In experiments on NbSi2 (P6422), the formation enthalpy is -138.1 kJ/mol (hexagonal, 298 K). According to DFT (LDA), C40 NbSi2 (P6422) (remark: doubtful: it includes the strain energy of another functional's geometry) has an E_f of -0.7 eV per atom.
At the DFT-PBEsol level, Y6CoNiTe2 (Pm) shows an E_f of -0.7 eV per atom.
According to optB86b-vdW, Sr2PbB3P3O15 (C2) (remark: doubtful: it includes the strain energy of another functional's geometry) has an E_f of -2.7 eV per atom.
At the PET-OMat-S (machine-learned potential) level, Zr2Ta6Rh (Immm) shows an E_f of 0.0 eV per atom.